Simulation summary

Ca2N [R-3m], C substituting for N, 25% C; PBEsol; DOS near EF (about ±0.4 eV): 0.402 states/eV per atom
CsCl-type TiRu; PBEsol; DOS near EF (about ±0.4 eV): 0.289 states/eV per atom
HfTiSiGe [Pm]; SCAN; DOS near EF (about ±0.4 eV): 0.323 states/eV per atom
ScInGa2Se6 [P-3m1], neutral In_i center, 40-atom cell; PBE; DOS near EF (about ±0.4 eV): 0.185 states/eV per atom
ScAgSn [P31m], In_Sn center (next to 6 Ag and 3 Sc), 1 in 9; r²SCAN+SOC; DOS near EF (about ±0.4 eV): 0.292 states/eV per atom
TaW2S6, atomically thin sheet; PBE; DOS near EF (about ±0.4 eV): 0.348 states/eV per atom
TaVN2 [P-6]; PBE (remark: doubtful); DOS near EF (about ±0.4 eV): 0.251 states/eV per atom
Nb2Ti2CN3 [Cmmm], neutral V_Ti center, 32-atom cell; r²SCAN; DOS near EF (about ±0.4 eV): 0.318 states/eV per atom
Pt2GeSi [Pmma], neutral Pt vacancy (next to 2 Ge and 4 Si), 32-atom cell; r²SCAN; DOS near EF (about ±0.4 eV): 0.210 states/eV per atom
SrIr2 [Fd-3m], Ru_Ir center, 25% Ru; PBE (remark: doubtful: the average over energy may be far from the value at the Fermi level itself, and can even change the other way); DOS near EF (about ±0.4 eV): 1.002 states/eV per atom
HfTiSi4 [Amm2], neutral Si vacancy (site 2 of 4), 30-atom cell; rev-vdW-DF2; DOS near EF (about ±0.4 eV): 0.284 states/eV per atom
MgAg [R-3m], Zn substituting for Mg, 25% Zn; PBE; DOS near EF (about ±0.4 eV): 0.316 states/eV per atom
VSiC2 [P3m1]; LAK; DOS near EF (about ±0.4 eV): 0.349 states/eV per atom
NbWS2Te2 [P-6m2]; LAK; DOS near EF (about ±0.4 eV): 0.507 states/eV per atom
NbWTe4 [P-6m2], neutral Li_i center, 24-atom cell; PBEsol (remark: doubtful); DOS near EF (about ±0.4 eV): 0.340 states/eV per atom
LuLaTe6, neutral V_La center in a sheet, 32-atom cell; PBE (remark: doubtful); DOS near EF (about ±0.4 eV): 0.445 states/eV per atom
Y2PS [P4/mmm]; AM05 (remark: doubtful); DOS near EF (about ±0.4 eV): 0.307 states/eV per atom
hexagonal hafnium diboride, neutral H_i center, 24-atom cell; PBEsol; DOS near EF (about ±0.4 eV): 0.125 states/eV per atom
Co3PdSi4 [R3], Ga_Si center (next to 6 Co, 1 Pd and 6 Si), 25% Ga; PBE (remark: doubtful: the average over energy may be far from the value at the Fermi level itself, and can even change the other way); DOS near EF (about ±0.4 eV): 0.392 states/eV per atom
Mg2InB6 [Cmmm]; PBEsol; DOS near EF (about ±0.4 eV): 0.185 states/eV per atom
LaIr3B2 [P6/mmm], Ba substituting for La, 25% Ba; PBEsol; DOS near EF (about ±0.4 eV): 0.293 states/eV per atom
GaAlNAs [P3m1], neutral Li interstitial, 32-atom cell; TPSS; DOS near EF (about ±0.4 eV): 0.109 states/eV per atom
alpha-Ta5Si3 [I4/mcm], Sb substituting for Si (9-fold site), 16.7% Sb; PBEsol; DOS near EF (about ±0.4 eV): 0.438 states/eV per atom
Sn2S2SeTe [P3m1]; RPBE+D3; DOS near EF (about ±0.4 eV): 0.229 states/eV per atom